First-principles data

single Pd atom on free-standing graphene with a six-atom vacancy (one ring removed) whose 6 edge atoms are each terminated by one H, at its final position after adsorption
functional: r²SCAN+rVV10
Bader charge on the Pd atom: 0.18 e
Hirshfeld spin moment of Pd: 0.00 μ_B
total spin moment M_tot: 0 μ_B
shortest palladium–carbon distance: 2.12 angstrom

gaseous CHBr3, name: tribromomethane
functional: ωB97X-D3(BJ)
q_Hirshfeld(C): -0.05 e
q_Hirshfeld(H): 0.07 e
per-atom Br Hirshfeld charge: -0.01 e